DFT results

Within harmonic transition-state theory on RPBE//rev-vdW-DF2, Al–CH3 bond cleavage in Al(acac)(CH3)2* giving Al(acac)(CH3)* + CH3* on Cu(111) (acac: acetylacetonate) is found to have a log10 kb (s⁻¹ per site, unit coverages) at 300 °C of 5.3 and a base-10 logarithm of the reactive sticking coefficient at 300 °C of -19.5.
Within harmonic transition-state theory on optB88-vdW//rev-vdW-DF2, the reaction ScCp3* → ScCp2* + (Cp)* on Sc/Si-terminated ScSi(010) (axes c < a < b) (remark: the same calculation in rev-vdW-DF2 missed its lab check on barriers; only an estimate, as no saddle converged) is found to have a log10 kb (s⁻¹ per site, unit coverages) at 300 °C of 3.4 and a base-10 logarithm of the reactive sticking coefficient at 300 °C of 0.0.
the dissociation of adsorbed cyclo[CH(SiI3)CHCHCHCH] into adsorbed Cp and SiI3 on the Si-terminated (10-11) surface of hexagonal MoSi2 was studied in harmonic transition-state theory on r²SCAN+rVV10//rev-vdW-DF2 (remark: the same calculation in rev-vdW-DF2 missed its lab check on barriers; the surface itself rearranges; an adsorbate has partly split), where its log10 kb (s⁻¹ per site, unit coverages) at 300 °C equals -4.0.
Within harmonic transition-state theory on r²SCAN+rVV10//rev-vdW-DF2, the reaction AlH(CH3)2* → AlH(CH3)* + CH3* on Al-terminated θ-CuAl2(001) precovered with 2.2 hfac per nm² (1.83 nm² cell, hfac: hexafluoroacetylacetonate) (remark: the same calculation in rev-vdW-DF2 missed its lab check on clean surfaces' barriers; the layer rearranges into a lower form than its reference; the surface itself rearranges; counts from the reactant's rearranged layer; the search may have missed a lower arrangement of the layer) is found to have a log10 kb (s⁻¹ per site, unit coverages) at 300 °C of 8.1.